Simulation summary

Compound  Space group  Theory  net spin moment [Bohr magnetons per atom]
SnS  R3m  r2SCAN+rVV10  0.00
Li₄CaN₂  I4₁/amd  r2SCAN meta-GGA  0.00
IrB  P-6m2  r2SCAN meta-GGA  0.00
Ba₃LuSb₂O₉  I4/mmm  r2SCAN meta-GGA  0.00
Ba₃La₈CdSe₁₆  P-4  r2SCAN+rVV10  0.00
K₂InGaTe₄  I-42m  r2SCAN+rVV10  0.00
BeWN2  R3m  r2SCAN meta-GGA  0.00
CsSn₅  P6/mmm  GGA-PBEsol  0.00